First-principles data

formula  case  method  remark  stable charge state at the VBM of Si0.5Ge0.5 [e]  thermodynamically stable charge state at E_F = E_CBM in Si0.5Ge0.5 [e]
a regular Si-Si bond with added N near the interface of SiO2 on Si0.5Ge0.5(001) strained to Si  1.6 Å into the Si0.5Ge0.5 from interface 1  TASK  one site in one model; shallow levels aren't counted; the defect moves or rebonds away from this site; its rebonding leaves an atom further out short of a bond  1  -1